Calculated properties

Within r²SCAN, monoclinic Rh2Si3Bi (P21/m) is found to have a ρ of 7.68 g/cm3, a formation energy with respect to competing phases of 97 meV atom⁻¹, an atomisation energy per atom of 5.01 eV per atom and a N(E_F) of 0.27 per eV per atom.
Within r2SCAN+rVV10, orthorhombic Hg2Cu2O5 (Pna21) is found to have a ρ of 9.08 g/cm3, a formation energy with respect to competing phases of 36 meV atom⁻¹ and an atomisation energy per atom of 3.21 eV per atom.